HSE06 predicts that CuPt-ordered GaAlAs2 has a calculated E_gap of 1.76 eV.
HSE06 predicts that ZrPdAl in No. 194 has a calculated E_gap of 0.00 eV.